Calculated properties

formula  symmetry  system  functional  remark  result
self-trapped holes (a peroxide at charge +2) in amorphous InGaZnO4 of low density (5.53 g/cm³)  -  on atoms within a few Å of an O site at the top of the valence band, originally bonded to Ga at 1.95 Å, Zn at 1.97 Å, Zn at 2.04 Å, Zn at 2.08 Å  DD-PBE0  a learned potential made the glass; not checked against measurements, and a related check on crystals missed; a single hole may be bound too weakly; one site in one model; includes a lasting rearrangement of the glass; a lower form of another sort isn't counted  transition level below conduction band (+2/+1) 0.92 eV; transition level below conduction band (+1/0) 2.64 eV; transition level above valence band (+2/+1) 2.57 eV; transition level above valence band (+1/0) 0.85 eV
trigonal lithium niobate  -  substitutional B impurity at the O site  HSE  the host's gap is unsure  transition level below conduction band (+3/+2) 0.73 eV; transition level below conduction band (+2/-1) 0.65 eV; transition level below conduction band (-1/-3) 0.38 eV
V_O in a-In-Ga-Zn-O (In:Ga:Zn = 1:4:1)  -  mean over sites  HSE  a learned potential made the glass; not checked against measurements; the RPA puts such levels lower in energy; some of its traps are shallow in r2SCAN, and may ionise in a larger cell  transition level below conduction band (+2/0) 0.17 eV
chlorine substituting for oxygen in amorphous gallium zinc oxide with Ga:Zn = 1:1  -  at an O site originally bonded to Ga at 1.83 Å, Ga at 1.84 Å, Zn at 1.98 Å  HSE06 (relaxed in HSE06)  a learned potential made the glass; not checked against measurements; one site in one model; one of its charges may have a lower form; the ion has left its site, so it's more like an interstitial near a neutral vacancy; includes a lasting rearrangement of the glass  transition level below conduction band (+1/-1) 0.04 eV
tetragonal GeSi3  P-4m2, #115  substitutional Rh impurity at the Ge site, an ordered alloy  DD-RSH-CAM  less sure for a partly filled d or f shell; this method missed its lab check  transition level below conduction band (0/-1) 0.17 eV
interstitial H in non-crystalline In-Hf oxide of metal ratio In:Hf = 5:1  -  155-atom sample no. 6  DD-PBE0  a learned potential made the glass; not checked against measurements  transition level below conduction band (+1/-1, between each charge's most stable site, counting only the hydride at -1) -0.84 eV; transition level below conduction band (+1/-1, between each charge's most stable site) -0.48 eV
hexagonal germanium dioxide  -  substitutional Ta impurity at the Ge site  HSE  spin-orbit coupling matters here, and is left out; less sure for a partly filled d or f shell; the host's gap may be too narrow; this method missed its lab check  transition level below conduction band (+1/-1) 0.67 eV
interstitial O in non-crystalline In-Ga oxide of metal ratio In:Ga = 1:1  -  at a site where it rests at charge 0 as a peroxide ion, with O bonded to Ga at 1.91 Å, In at 2.38 Å, and O bonded to In at 2.12 Å, In at 2.13 Å  HISS  a learned potential made the glass; not checked against measurements, and a related check on crystals missed; a single hole may be bound too weakly; one site in one model  transition level below conduction band (0/-1) 0.47 eV; transition level below conduction band (-1/-2) 1.67 eV; transition level above valence band (0/-1) 3.03 eV; transition level above valence band (-1/-2) 1.84 eV